formula & system & theory & remark & result \\
\hline
Ta(NtBu)(NEt2)3 adsorbed on bare TiN(100) & molecular adsorbate, areal density 0.56 nm⁻² & rev-vdW-DF2 & - & shortest bond from adsorbate N to surface Ti 2.29 Å \\
N2H4 adsorbed on bare C54-TiSi2(001) & coverage 0.64 per nm², intact & r2SCAN+rVV10 & the thin slab distorts; the surface is metastable, as it has a lower form & shortest bond from adsorbate N to surface Ti 2.22 Å; largest change in N-N bond length on adsorption 0.035 Å; largest change in N-H bond length on adsorption 0.010 Å \\